{"compound": "C on O's site near the interface of amorphous Al2O3 on β-Ga2O3(-201)", "system": "0.8 Å inside β-phase Ga2O3 from interface #1", "method": "TASK", "remark": "one site in one model; shallow levels aren't counted; the defect moves or rebonds away from this site; includes a wider rearrangement of the stack", "ground-state charge q at the p-type limit (EF = VBM) of β-Ga2O3 [e]": 6, "stable charge with the Fermi level at the CBM of β-Ga2O3 [e]": -1}